Calculated properties

PBE0-1/3 predicts that AgBC4PN3 (No. 160) (+1.2% strain applied along the [11-20] axis) has a calculated band gap of 6.44 eV.

DFT-HSE06 predicts that PdNiIn2Bi (No. 156) ((10-10) in-plane biaxial strain of +2.25%) has a calculated band gap of 0.00 eV.

DFT-HSE06 gives ordered Pd5Se0.5S3.5 (No. 1) (-2% strain applied along the [010] axis) a calculated band gap of 0.00 eV.

DFT (LDA) gives VSiC2 (No. 156) (+1% strain applied along the [11-20] axis) a calculated band gap of 0.00 eV.

HLE17 gives Be2Zn3SSe4 (No. 160) a calculated band gap of 2.94 eV.

rVV10 predicts that Zr4Pt4SnGeSi2 (No. 6) has a calculated band gap of 1.18 eV.

WC gives In3Ga2BP6 (No. 156) (at the lattice parameters of In3Ga2BAs6) a calculated band gap of 0.00 eV.

HSEsol predicts that FeNi5 (No. 123) ((001) in-plane biaxial strain of +1%) has a calculated band gap of 0.00 eV.

DD-RSH-CAM predicts that lithium niobate-type magnesium titanium trioxide (+0.75% strain applied along the [1-100] axis) has a calculated band gap of 6.64 eV. In the lab, unstrained MgTiO3 (R-3) shows a band gap of 3.7 eV (298 K).

HISS gives Li2HgBr4 (No. 40) a calculated band gap of 3.56 eV.

DD-r²SCANH predicts that germanium(IV) selenide (No. 122) has a calculated band gap of 2.94 eV. Measurements on GeSe2 (amorphous) find an optical gap of 2.25 eV.

DFT-r2SCAN gives SiCl3 (R-3) (+0.75% shear strain between [1-100] and [11-20]) a calculated band gap of 5.65 eV.